First-principles data

We ran r2SCAN meta-GGA on the (221) surface plane of L21 MnNi₂Sn and found that its vacuum work function is 4.17 eV.